cubic yttrium oxide (Ia-3, #206), H in an interstitial position paired with substitutional Al on the Y site, charge 0, spin 1/2, on the Y site with 6 O at a mean 2.28 Å, about C1 symmetry, nucleus: Al with 4 O at 1.85 to 1.89 Å, part of the defect, 4.0 Å from the atom with the most spin by HSE06 (remark: this charge is never the stable one; the isotropic part lacks core polarization) -> smallest-magnitude principal value of the ²⁷Al hyperfine tensor 0.13 MHz, principal ²⁷Al hyperfine coupling of second-largest magnitude -0.85 MHz, largest-magnitude principal value of the ²⁷Al hyperfine tensor -0.94 MHz
O-vacancy defect with NH added, near the a-HfO2/a-SiO2 heterointerface, 1.2 Å into the a-HfO2 from interface 1 by HSE06 (remark: one site in one model; a nearby site is lower; a lower state of another sort isn't counted; a lower structure may be missing; the passivant doesn't stay bonded at the defect; includes a wider rearrangement of the stack; not checked against measurements) -> energy released on binding a free NH radical (positive if bound), charge +2 throughout 2.72 eV
gas-phase abstraction Pt(CH3)2(cod) + O → Pt(cyclo[CH2CH2CHCHCH2CHCHCH])(CH3)2 + OH, cod: 1,5-cyclooctadiene by ωB97M-V//ωB97X-D3(BJ) -> ratio of the Eckart tunneling-corrected to the uncorrected rate constant for the highest TS at 100 °C 1, ratio of the Eckart tunneling-corrected to the uncorrected rate constant for the highest TS at 200 °C 1, ratio of the Eckart tunneling-corrected to the uncorrected rate constant for the highest TS at 300 °C 1, ratio of the Eckart tunneling-corrected to the uncorrected rate constant for the highest TS at 400 °C 1
splitting of surface-bound Ta(CH3)3Cl2 into adsorbed Ta(CH2)(CH3)2Cl2 and one hydrogen adatom on the silicon-terminated (10-12) face of TaSi2 precovered with 6.5 iodine atoms per square nanometer, 1.53 nm² surface supercell by harmonic transition-state theory on r²SCAN+rVV10//rev-vdW-DF2 (remark: the same calculation in rev-vdW-DF2 missed its lab check on clean surfaces' barriers; the surface itself rearranges; the layer rearranges into a higher form than its reference, and a lower one may exist; the search may have missed a lower arrangement of the layer; may be too fast, as any rise to the separated fragments isn't counted) -> log10 of the reactive sticking coefficient at 300 °C, neglecting site blocking by the layer -22.1
amorphous-phase GaF3, ligand transfer F* + SiCl2(CH3)2 → Cl* + SiFCl(CH3)2, which hands Cl to a top Ga atom (originally bonded to 5 F), surface unit cell of 1.39 nm² by rev-vdW-DF2//r²SCAN+rVV10 (remark: not checked against measurements; one site of one small amorphous model) -> reactant adsorption energy before reaction (negative means binding) -0.54 eV, E_rxn, isolated reactants to isolated products -0.81 eV, reaction energy from the separated reactants to the adsorbed products, before desorption -1.10 eV, ΔE_des of the gaseous product 0.29 eV
H2 adsorbed on Si-terminated NiSi2(111) precovered with 13.0 Si per nm², 1.15 nm² cell by rev-vdW-DF2 -> net Bader charge of the adsorbate -0.02 e, work-function difference between the surface with and without the adsorbate 0.00 eV, highest-frequency harmonic mode of the adsorbate 4251 cm⁻¹
titanium nitride (TiN) (Fm-3m, #225), unsupported 1.06-nm-thick nanosheet with (100) faces, made, 5 atomic planes, ordered array of 5.6 O adatoms per nm² on the upper surface, at 300 K, current flow in the [011] direction by PBEsol on rescaled r²SCAN geometries (remark: not checked against measurements; partly reconstructed from the ideal cut) -> ballistic conductance per unit width G/W 13.1 G₀/nm, G_ballistic/A 0.962 ×10¹⁵ S/m², (G_bal/A)/(G_bal/A)_bulk 0.759, ratio of electrical conductivity to that of the bulk for a common constant relaxation time 0.639, ballistic conductance normalized to the clean-film value in the same crystallographic direction 0.740
the transition state of the gas-phase ligand exchange WOF4 + Al(C2H5)3 → WO(C2H5)F3 + Al(C2H5)2F, singlet path, step 2 of 2 by ωB97X-D3(BJ) -> distance between the Al and F atoms that become bonded in the reaction 1.73 Å, Mayer bond order (MBO) of the Al–F bond created during the reaction 0.75
dissociation of adsorbed MoO2I2 into adsorbed MoO2I and I on O-precovered Mo(321) (10.8 O atoms per nm²), 1.11 nm² surface supercell by harmonic transition-state theory on RPBE//rev-vdW-DF2 (remark: the layer rearranges into a higher form than its reference, and a lower one may exist; it may split as it lands; may be too fast, as any rise to the separated fragments isn't counted) -> lg(k_fwd/s⁻¹) at 200 °C 9.5, lg(k_fwd/s⁻¹) at 300 °C 10.0, lg(k_fwd/s⁻¹) at 400 °C 10.4
ordered Hf0.5Zr0.5O2 (Pc, #7), substitutional Sc on the Hf site paired with substitutional C on the O site, polar orthorhombic phase, Hf and Zr in alternate (001) planes, charge 0, spin 1/2, on the O site with 2 Hf and 1 Zr at a mean 2.11 Å, about C1 symmetry, nucleus: Sc with 6 O at 2.03 to 2.28 Å and 1 C at 2.26 Å, part of the defect, 2.26 Å from the atom with the most spin by PBEsol on HSE06 geometries (remark: transition-metal guests' couplings missed their lab check; this charge is never the stable one) -> scandium-45 isotropic hyperfine constant -7.59 MHz, ⁴⁵Sc dipolar hyperfine coupling constant T (A∥ = a_iso + 2T) 2.65 MHz
diffusion of the interstitial B along the (112)[1-10] symmetric tilt grain boundary in C11b MoSi2 by RPBE (remark: not checked against measurements; a path might leave an antisite behind) -> migration energy barrier in the [1-10] direction 2.34 eV, migration energy barrier in the [11-1] direction 1.69 eV, excess migration barrier over bulk for the easiest direction -0.10 eV, migration barrier in the easiest direction minus the bulk's, plus the segregation energy -1.47 eV
clean β-Ga2O3(010) surface, etch step SF4(g) → F (on 2 Ga) + SF3 (on 1 O) (SF4 breaking its S-F bond), 1.37 nm² supercell by r²SCAN+rVV10 (remark: the surface is metastable, as it has a lower form) -> E_HOMO − E_vac of the slab before reaction -6.44 eV, position of the slab's lowest empty level prior to reaction, with the vacuum level set to zero -4.57 eV, change in the slab's outward dipole per simulation cell from the unreacted surface to the products before desorption -0.04 e Å
Hf0.5Zr0.5O2 in the tetragonal P42/nmc structure with Eu replacing 12.5% of the cations, charge-balanced by vacancies on 3.12% of the O sites, fully relaxed, single Hf14Zr14Eu4O62 SQS by LDA (remark: the same calculation in r2SCAN+rVV10 missed its lab check; the tetragonal cell is distorted, and is tetragonal only on average; nearer to cubic than to tetragonal) -> mean strain-clamped static permittivity, electronic plus ionic 28.6, lowest principal clamped static permittivity ε^S 25.5, intermediate principal static dielectric constant at constant strain 29.4, highest principal component of the static clamped-strain permittivity 30.9
Cu substituted on the Si site at the CoSi2 (fluorite) Σ9 (221)[1-10] symmetric tilt boundary, GB solute coverage = 2.36 atoms nm⁻² by LAK + Landauer transport (remark: the same calculation in r2SCAN missed its lab check on pure metals' clean boundaries; may not be converged) -> increase in resistance-area product over the clean boundary -0.27 fΩ m², ASR (area-specific resistance) 1.79 fΩ m², mean reflection coefficient for electrons 59.1 %, Landauer conductance per unit cross-sectional area 0.3306 ×10¹⁵ S/m²
surface of amorphous InGaZnO4, initially bare, with 3.4 HBr per nm² added, recoil ejection of Br from the surface, Br knocked outward at 0° to the surface normal, no atom higher, 1 Br-In bond to the substrate, 1.16 nm² supercell at 0 K by HSE06 on r²SCAN geometries (remark: not checked against measurements; a learned potential made the glass) -> E_removal (neutral Br to infinite separation, unrelaxed) 3.72 eV
La-doped polar orthorhombic HfO2 (Pca2₁) with La on 12.5% of cation sites and charge-compensating vacancies on 3.12% of O sites, film orientation (111), biaxial strain 0%, one Hf28La4O62 SQS, switching path: uniform, via Pbcm, oxygen through the cation planes by r²SCAN+rVV10 (remark: includes an atom's hop to another site) -> mean anion travel with respect to the cation sublattice 0.814 Å, path-averaged Z* per anion -2.02 e
interstitial B at the coincidence interface of Si-terminated CoSi2(111) with two sheets of graphene, most stable site, solute coverage 1 atom/1.10 nm², coincidence of 3:7 surface cells, twist angle 10.9°, in-plane strain in graphene of 0.1% and 0.1% by r²SCAN+rVV10 (remark: an idealized interface, with no sites tried inside the graphene) -> shortest B-Si distance from the solute 2.17 Å, B solute charge from Bader analysis -1.54 e
α-cristobalite SiO2(101) with a single-silanol density of 4.9 nm⁻², band of the rock of CH3 bonded to C (mixed with the C-C stretch of CH3 bonded to C; symmetric N-C stretch of CH2 bonded to C and N; the 3rd highest in wavenumber of 7 such; one mode per cell) at the reacting site after the step O-H* + Hf(NEt2)4 → O-Hf(NEt2)3* + HNEt2, 1.6 nm² supercell by PBEsol (remark: not checked against measurements; the product may have lower forms) -> per-cell infrared absorption intensity for light polarized normal to the surface 0.9 km/mol
amorphous HfO2 with 6.7 OH per nm², surface Hf atom (bonded to 6 O, and to N of the adsorbate; 3.0 Å below the adsorbate-free surface's top heavy atom) beside intact adsorbed Al(NMe2)3, coverage 0.84 per nm² by r²SCAN on r²SCAN+rVV10 geometries (remark: one small patch, and a learned potential made the glass; at best metastable, as a reacted form is lower) -> Bader atomic charge q(Hf) in the electronic ground state 2.66 e, net Bader charge of the core-ionized hafnium atom, core-hole charge included 2.78 e
gas-phase dissociative electron attachment e⁻ + MoEtCl4 → MoEtCl3 + Cl⁻ by CCSD(T)//ωB97X-D3(BJ) (remark: not checked against measurements; some of this molecule's thresholds have a large triples correction) -> thermochemical threshold at 0 K -1.32 eV
the intermediate in the aqueous cleavage of the Si-O bond of Si-OH at a bridgehead of the cage Si(OSiH2O)3SiH (a cluster model of SiO2) by water (helped by H3PO4), 3 further explicit waters, etchant at 1 mol/L, associative path; at this point: adduct by B3LYP-D4/C-PCM -> Si(central)–O(leaving) bond length 1.670 Å
adsorbed Al(CH3) on the Al/Ru-terminated (110) surface of RuAl, 1.01 nm² surface supercell by rev-vdW-DF2 -> eΦ at an adsorbate coverage of 8.9 per nm² 4.54 eV, layer-averaged Bader charge of the adsorbates at a surface density of 8.9 nm⁻² 1.05 e, eΦ at an adsorbate coverage of 9.9 per nm² 4.41 eV, layer-averaged Bader charge of the adsorbates at a surface density of 9.9 nm⁻² 1.03 e
Zn_2 on clean tetragonal W2N(001) (β-Mo2N structure), lowest-energy isomer identified, without surface reaction by RPBE (remark: the same calculation in r2SCAN+rVV10 missed its lab check; the surface is metastable, as it has a lower form) -> energy gain per atom on clustering of isolated adatoms (positive if clustering is favorable) -0.22 eV, binding energy of one atom to the rest of the adsorbed cluster, relative to an isolated adatom (positive if bound) -0.44 eV, E_f/atom, referenced to the bulk metal -0.12 eV, per-atom atomization energy of the supported cluster, to free atoms and the bare surface 0.86 eV
SnF4(001) slab, reaction SnBr3* + F* + HBr(g) → SnBr4* + HF(g) at a top Sn atom (originally bonded to 6 F), surface unit cell of 1.65 nm² by r²SCAN+rVV10 (remark: not checked against measurements; a state may be metastable) -> reaction energy for uptake of the ligand 0.06 eV